Formula; System; Theory; Remark; Result
amorphous InGaZnO4 (cooled at 3 K/ps); Zn atom (bonded to 4 O at 1.91 to 1.98 Å), defect-free, quenched sample 8; r2SCAN; "such values missed their lab check; a learned potential made the glass"; "⁶⁷Zn quadrupolar coupling constant C_Q 16.4 MHz; EFG tensor asymmetry 0.48"
α-quartz SiO2(0001) surface with 9.7 geminal OH groups per nm²; etch step (*O)2Si(OH)2 + HCOOH(g) → (*O)Si(OCHO)(OH)2 + *OH (HCOOH breaking the Si-O back bond), cell area 1.44 nm²; rev-vdW-DF2//r2SCAN+rVV10; not checked against measurements; "E_ads of the reactant (negative if bound) -0.57 eV; reaction energy from separated reactants to product 1.20 eV; energy of reaction from isolated reactants to product at the most favorable site sampled 0.27 eV"
sinoite (Si2N2O); complex of a hydrogen interstitial and a vacancy on the silicon sublattice, charge -2, spin 1/2, about C1 symmetry, nucleus: N with 2 Si at 1.69 to 1.70 Å, with the most spin; PBEsol on HSE06 geometries; -; "¹⁴N isotropic hyperfine coupling constant 31.3 MHz; ¹⁴N dipolar HFCC A_dip (A∥ = A_iso + 2A_dip) 29.0 MHz; e²Qq/h (¹⁴N) 3.79 MHz; site spin magnetisation (Voronoi-cell integration) 0.622 electrons"
wurtzite ZnO; substitutional silver impurity at the zinc site, charge 0, spin 1/2, about C3v symmetry, nucleus: O with 3 Zn at 2.00 Å and 1 Ag at 2.08 Å, 2.08 Å from the atom with the most spin; HSE06; -; "a_iso(¹⁷O) -57.6 MHz; ¹⁷O dipolar hyperfine coupling T (A∥ = a_iso + 2T) -51.7 MHz; ¹⁷O quadrupolar coupling constant CQ -5.65 MHz; asymmetry parameter of the electric-field-gradient (EFG) tensor 0.00; site spin magnetisation (Voronoi-cell integration) 0.315 electrons; s contribution to the site's PAW-sphere spin magnetisation 0.009 electrons"